When the potassium lanthanum ruthenium oxide KLaRu₂O₆ in P4/mmm is calculated with GGA-PBEsol (remark: doubtful: it includes the strain energy of another functional's geometry), the E_form is -1.9 eV/atom.
When RuCo2MnNi4 in P-4m2 is calculated with PET-OMat-S (machine-learned potential), the E_form is 0.0 eV/atom.